First-principles data

Ni12Zn4Ga8C (Cmmm), without spin polarization / r²SCAN / formation energy -0.17 eV per atom
Ba3V6O17(O2) (P1) / r²SCAN / volume 15.4 Å³ per atom
NaScTiO4 (Pnma) / r²SCAN / density 3.88 g/cm³ / energy above competing phases 13 meV/atom / cohesive energy 6.26 eV/atom
NaBa2La(CN2)4 (P422) / r²SCAN / bulk modulus 65 GPa
ScGaS2 (R-3m) / r²SCAN / formation energy -1.41 eV per atom
Tb2Ni2O7 (111) (Fd-3m), without spin polarization / r²SCAN (remark: may be polar) / surface energy 1.38 J/m²
CaSc2O3F (023) (Cmcm) / PBEsol / surface energy 0.95 J/m²
Sr2Cu2Ga (Immm) / r²SCAN / formation energy -0.20 eV per atom